Computed values

CaBa5As6 (Amm2, no. 38); GGA-PBEsol (remark: doubtful: the gap is so narrow that the bands may be inverted); hole mass (harmonic mean over directions) 0.786 m_e